Simulation summary

Q: What does r2SCAN ΔSCF on r2SCAN+rVV10 geometries give for a surface Ru atom (bonded to 9 Ru, and to O of the adsorbate; level with the adsorbate-free surface's top heavy atom; one of 3 alike) beside the adsorbed product of the step H2O → OH* + H* (H2O dissociates at a bond to H) on adsorbate-free Ru(0001) (coverage 0.99 per nm²) (remark: the product may have lower forms)?
A: The Fermi-referenced Ru 3d5/2 XPS binding energy calibrated to a single measured peak is 279.78 eV, the Ru 3d5/2 core-level shift with respect to the substrate line is -0.21 eV, the Ru 3d5/2 core-level shift excluding final-state screening, relative to the same line of the substrate is -0.14 eV and the final-state contribution to the Ru 3d5/2 core-level shift relative to the substrate peak is -0.07 eV.

Task: estimate the r2SCAN ΔSCF on r2SCAN+rVV10 geometries result for a surface Ru atom (bonded to 6 Al and 4 Ru; level with the surface's top heavy atom; one of 8 alike) of bare, unpassivated (110) RuAl (remark: its lab check passed, but had no case like this; its calibration, in a metal, may not carry over).
Answer: Fermi-referenced Ru 3d5/2 XPS binding energy calibrated to a single measured peak 278.53 eV